Calculations on N substituting for O paired with an interstitial Cu atom (N<sub>O</sub>–Cu<sub>i</sub>) in alpha-Al<sub>2</sub>O<sub>3</sub> (charge -1, spin 1/2, about C1 symmetry, nucleus: O with 4 Al at 1.87 to 1.99 Å, 1.91 Å from the atom with the most spin) with r2SCAN on HSE06 geometries (remark: this charge is never the stable one; in a test radical the isotropic part was over 25% off the all-electron value) yield an isotropic ¹⁷O hyperfine constant A<sub>iso</sub> of -25.4 MHz and a ¹⁷O dipolar hyperfine coupling T (A∥ = a<sub>iso</sub> + 2T) of -1.92 MHz.
Calculations on cubic GaSb (F-43m) (under (111)[-1-12] shear, all other stress components relaxed) with r²SCAN yield a deformation energy (1.4% strain in shear) of 0.5 meV/atom, a deformation energy (3.5% strain in shear) of 3.3 meV/atom, a deformation energy (7% strain in shear) of 13.4 meV/atom, a deformation energy (10.5% strain in shear) of 30.8 meV/atom, a deformation energy (14% strain in shear) of 55.4 meV/atom and a deformation energy (17.5% strain in shear) of 86.5 meV/atom.
Calculations on the reaction NH<sub>3</sub>* → NH<sub>2</sub>* + H* on Rh(111) precovered with 1.3 hfac per nm² (1.57 nm² cell, hfac: hexafluoroacetylacetonate) with harmonic transition-state theory on rev-vdW-DF2 (remark: this method missed its lab check on clean surfaces' barriers; any barrier to entering the layer is left out) yield a log10 of the reactive sticking probability at 300 °C, assuming no blocking by the layer of -3.5.
With HISS, we obtain for an O vacancy near the interface of amorphous HfO2 on amorphous Al2O3 (0.1 Å into the amorphous Al2O3 from interface 1, total charge 0, reaction: the O vacancy + H2 → 2 H on its cations) (remark: one path at one site in one model; the vacancy has moved by the start; not checked against measurements) an E<sub>IS</sub> relative to neutral site + H<sub>2</sub>(g) of -0.28 eV.